DFT results

C18H12N2NiS2 (P21/c) was studied in r²SCAN+rVV10, where its second-order elastic constant C11 equals 36.8 GPa, its second-order elastic constant C12 equals 11.1 GPa, its second-order elastic constant C13 equals 9.4 GPa, its second-order elastic constant C22 equals 23.6 GPa, its second-order elastic constant C23 equals 17.3 GPa and its second-order elastic constant C33 equals 21.9 GPa.

intermetallic Zr2Zn2In (Cmmm, no. 65) was studied in r²SCAN, where its second-order elastic constant C11 equals 179 GPa, its second-order elastic constant C12 equals 69.9 GPa, its second-order elastic constant C13 equals 90.5 GPa, its second-order elastic constant C22 equals 196 GPa, its second-order elastic constant C23 equals 69.2 GPa and its second-order elastic constant C33 equals 156 GPa.